Crystal & System & Method & d(H···O) to the closest acceptor that O–H points towards [Å] & Donor–acceptor distance d(O···O) for the closest acceptor faced by O–H [Å] & θ(O-H...O) to the closest acceptor in front of the O-H bond [°] \\
\hline
β-Ga$_2$O$_3$ & C–H defect pair (C$_{O}$–H$_{i}$), charge +1, at a 3-fold site of O, C1 symmetry, atom: the defect's H, with 1 O as neighbours & r²SCAN & 1.45 & 2.49 & 178 \\
cubic In$_2$O$_3$ & H–O defect pair (H$_{i}$–O$_{i}$), charge +1, C1 symmetry, atom: the defect's H, with 1 O as neighbours & r²SCAN & 1.47 & 2.43 & 154 \\